Calculated properties

With PBEsol, we obtain for wurtzite-structure AlN containing 8.33 at.% zinc and 8.33 at.% titanium relative to total cations ((0001) film, -1% biaxial strain, Al$_{40}$Zn$_{4}$Ti$_{4}$N$_{48}$ SQS cell, homogeneous polarization switching via the h-BN-like structure) (remark: the same calculation in r2SCAN+rVV10 missed its lab check; real films switch at far lower fields) a forward intrinsic coercive field (maximum-slope estimate from the switching path) of 32.8 MV/cm and an intrinsic coercive field from the maximum slope of the switching path, backward of 32.1 MV/cm.
With PBEsol, we obtain for Y-doped wurtzite Al$_{0.67}$Sc$_{0.33}$N with Y on 16.7% of cation sites ((0001) film, -1% biaxial strain, Al$_{24}$Sc$_{16}$Y$_{8}$N$_{48}$ SQS cell, homogeneous polarization switching via the h-BN-like structure) (remark: the same calculation in r2SCAN+rVV10 missed its lab check; real films switch at far lower fields) a forward intrinsic coercive field (maximum-slope estimate from the switching path) of 17.6 MV/cm and an intrinsic coercive field from the maximum slope of the switching path, backward of 17.9 MV/cm.
Calculations on the polar Pca2₁ phase of HfO$_{2}$ with 6.25 cat.% Sr and compensating vacancies on 3.12% of O sites (uniform switching with polar-spacer interchange, (111) film, ε$_{biax}$ = +2%, one quasirandom Hf$_{30}$Sr$_{2}$O$_{62}$ cell) with LDA (remark: the same calculation in r2SCAN+rVV10 missed its lab check; the polar phase is strongly distorted; real films switch at far lower fields) yield a forward intrinsic coercive field (maximum-slope estimate from the switching path) of 6.8 MV/cm and an intrinsic coercive field from the maximum slope of the switching path, backward of 5.4 MV/cm.
With r2SCAN, we obtain for polar orthorhombic (Pca21) HfO$_{2}$ with Ti on 12.5% of the cation sites (uniform switching with polar-spacer interchange, (001) film, ε$_{biax}$ = 0%, one quasirandom Hf$_{28}$Ti$_{4}$O$_{64}$ cell) (remark: the same calculation in r2SCAN+rVV10 missed its lab check; real films switch at far lower fields) a forward intrinsic coercive field (maximum-slope estimate from the switching path) of 20.7 MV/cm and an intrinsic coercive field from the maximum slope of the switching path, backward of 20.8 MV/cm.